Within HSE06, $\mathrm{B_{i}}$ in c-boron nitride (charge 0, spin 1/2, about C2v symmetry, nucleus: N with 4 B at 1.52 to 1.58 Å, 2.23 Å from the atom with the most spin, mean of 4 alike) is found to have a principal component of A(¹⁴N) with the smallest absolute value of 7.58 MHz, an intermediate-magnitude principal value of the ¹⁴N hyperfine tensor of 7.65 MHz, a largest-magnitude principal value of the ¹⁴N hyperfine tensor of 11.2 MHz and a core spin-polarisation contribution to the ¹⁴N Fermi contact term of -0.79 MHz.
the reaction CoCp(CO)2* → CoCp(CO)* + CO* on Co/Si-terminated CoSi(100) was studied in rev-vdW-DF2 (remark: this method puts whole depositions too far uphill), where its surface reaction energy ΔE, each adsorbate in its own cell equals -1.27 eV.
HCl adsorbed on Ni-terminated δ-Ni2Si(100) (axes b < a < c) was studied in detailed balance with unit sticking on RPBE//rev-vdW-DF2 (remark: the same calculation in rev-vdW-DF2 missed its lab check on binding energies; some starts fell apart, so it may be short-lived), where its log10(k$_{d}$/s⁻¹) for desorption at 200 °C equals 13.4, its log10(k$_{d}$/s⁻¹) for desorption at 300 °C equals 13.5 and its log10(k$_{d}$/s⁻¹) for desorption at 400 °C equals 13.5.
The etch step CH2F2(g) → CH2F (on 1 Ge) + F (on 1 Ge) (CH2F2 breaking its C-F bond) on clean Ge(100)-p(2×2) with asymmetric dimers (1.28 nm² cell) was studied in transition-state theory on HSE06-D3(BJ)//r2SCAN+rVV10 (remark: not checked against measurements), where its log₁₀ of the barrier-crossing rate (s⁻¹ per free site) from the gas phase at 25 °C and 1 Torr equals -9.2, its log₁₀ of the barrier-crossing rate (s⁻¹ per free site) from the gas phase at 250 °C and 1 Torr equals -4.4, its log₁₀ of the barrier-crossing rate (s⁻¹ per free site) from the gas phase at 600 °C and 1 Torr equals -1.5, its base-10 logarithm of the first-order rate constant in s⁻¹ for reaction of the adsorbed reactant at 25 °C equals -2.8, its base-10 logarithm of the first-order rate constant in s⁻¹ for reaction of the adsorbed reactant at 250 °C equals 3.6 and its base-10 logarithm of the first-order rate constant in s⁻¹ for reaction of the adsorbed reactant at 600 °C equals 7.1.
Within r2SCAN+rVV10, the reaction B(CH3)3(g) → B(CH3)2* + CH3* (dissociative adsorption) at two neighbouring rebonded atoms at a step's foot (bare Si and bare Si) on H-covered Si(001)-(2×1) with rebonded SB step edges, apart from the reacting sites (4.73 nm² cell) (remark: this method missed its lab check on barriers) is found to have a ΔE‡ (from the adsorbed state) of 0.19 eV, an energy of the transition state above the separated reactants of -0.42 eV and a reverse activation energy of 1.90 eV.
Within PBEsol on rescaled r2SCAN geometries, $\mathrm{O_{i}}$ in IrAl (space group Pm-3m, No. 221) (most stable site, O next to 2 Al and 2 Ir, O taken from H2O with release of H2) (remark: not checked against measurements; the real crystal is probably full of vacancies, unlike this ideal one) is found to have an energy of solution ΔE$_{sol}$ (ZPE not included) of 3.48 eV and a solution energy with zero-point vibrational energy (ZPVE) evaluated at the r2SCAN level of 3.29 eV.
Within ωB97M-V/SMD//B3LYP-D4 with 12 explicit outer waters, the anation of [Au(H$_{2}$O)$_{2}$]⁺ by I⁻ to yield [AuI(H$_{2}$O)] and H$_{2}$O in aqueous medium (remark: this method missed its lab check; the method's mean absolute error on like measurements is 1.8 log units) is found to have a log₁₀ K$_{bind}$ (25 °C) of 11.3 and a standard free energy of reaction (ΔG°_r, 25 °C) of -64.3 kJ/mol.
Bis(ethylcyclopentadienyl)ruthenium adsorbed on a full inhibitor layer of acetylacetone (enol) (bound by Hacac → C5H7O2* + H*; 0.7 per nm²) on amorphous SiO$_{2}$ surface bearing 4.1 OH groups per nm² (1.45 nm² cell) was studied in transition-state theory on rev-vdW-DF2//r2SCAN+rVV10 (remark: not checked against measurements; one patch of a glass that a learned potential made; the slab has a lower form; with estimated vibrations), where its Arrhenius activation energy E$_{a}$,des for desorption of the intact molecule, T = 250 °C equals 0.86 eV, its 150 °C rate constant for desorption as the intact molecule, as log10(k/s⁻¹) equals 7.9, its 250 °C rate constant for desorption as the intact molecule, as log10(k/s⁻¹) equals 9.9 and its 350 °C rate constant for desorption as the intact molecule, as log10(k/s⁻¹) equals 11.3.
$\mathrm{Fe_{Ni}}$ in fluorite-type nickel disilicide was studied in PBEsol (remark: not checked against measurements), where its trace of the relaxation volume tensor equals -4.7 Å3, its biaxial strain coefficient of the formation energy, (001) plane, tensile strain positive equals 27 meV/% and its dE_f/dε (uniaxial stress ∥ [100], tensile ε > 0) equals 8 meV/%.
the aqueous cleavage of the Ga-As bond of Ga(OH)2(H2O)-AsH2 (a cluster model of GaAs) by H3PO4 (2 further explicit waters, etchant at 1 mol/L, a path on which the metal first binds the new group) was studied in ωB97M-V/SMD//B3LYP-D4 (remark: this method missed its lab check; the metal has fewer neighbors than in many solids, so may react far more easily than its film; the metal may hold too few waters; ωB97M-V's barriers on metals are below measured ones), where its gas-phase ΔE$_{el}$ part of the activation Gibbs energy at 25 °C equals 78.1 kJ/mol, its continuum solvation correction ΔΔG_solv to the free-energy barrier at 25 °C equals 7.6 kJ/mol, its ΔZPE‡ at 25 °C equals -16.1 kJ/mol, its thermal correction to ΔH‡ at 25 °C (ZPE not included) equals -0.1 kJ/mol and its entropic contribution (−TΔS‡) to the Gibbs free energy of activation at 25 °C equals 0.5 kJ/mol.
dissociation of adsorbed CH$_{3}$NCH$_{2}$ into CH$_{3}$NCH* and H* on Al-terminated Al$_{3}$Ta(110) was studied in harmonic transition-state theory on r2SCAN+rVV10//rev-vdW-DF2 (remark: the same calculation in rev-vdW-DF2 missed its lab check on barriers; a lower minimum than the products' lies just after the saddle), where its log10 of the reverse rate constant in s⁻¹ at 300 °C, per site at unit coverages equals 8.5.
1,3-cyclohexadiene dissociation (C6H8* → cyclo-CH$_{2}$CHCHCHCHCH* + H*) on Ru(10-11) (chd: 1,3-cyclohexadiene) was studied in rev-vdW-DF2, where its length of the breaking C-H bond in the transition state equals 1.39 angstrom, its absolute value of the transition-state imaginary frequency, frozen slab equals 476 cm^-1 and its net atomic Bader charges summed over the adsorbate in the transition state equals -0.34 e.